{"formula": "2H-AlN", "case": "As_Al center, charge -1, spin 1/2, about Cs symmetry, nucleus: Al with 4 N at 1.83 to 1.91 Å, 3.42 Å from the atom with the most spin, mean of 2 alike", "xc": "DD-PBE0 on HSE06 geometries", "remark": "this charge is never the stable one; the isotropic part lacks core polarization", "²⁷Al isotropic hyperfine coupling constant [MHz]": -8.80, "axial hyperfine coupling constant b of ²⁷Al with A∥ = a + 2b [MHz]": 0.45}
{"formula": "α-Al2O3", "sg": "R-3c", "case": "vacancy of Al, charge +3, spin 2, about C1 symmetry, nucleus: Al with 6 O at 1.82 to 1.94 Å, 1.9 Å from the atom with the most spin", "xc": "HSE06 hybrid DFT", "remark": "a lower, rearranged state exists; the state is in doubt; the ground state is unsure; the isotropic part lacks core polarization", "²⁷Al isotropic hyperfine coupling constant [MHz]": -9.02, "axial hyperfine coupling constant b of ²⁷Al with A∥ = a + 2b [MHz]": -0.33}